| Compound | Theory | Remark | Allen-Feldman thermal conductivity at 300 K [W/(m K)] | Thermal diffusivity at 300 K [mm²/s] |
|---|---|---|---|---|
| amorphous In$_{8}$Ga$_{5}$Te$_{87}$ (at.%) | r²SCAN+rVV10 | a learned potential made the glass; this method failed its lab check; its conductivities tend to be low | 0.132 | 0.117 |
| amorphous Ge$_{30}$P$_{10}$Te$_{18}$Se$_{42}$ (at.%) | r²SCAN+rVV10 | a learned potential made the glass; this method failed its lab check; its conductivities tend to be low | 0.148 | 0.112 |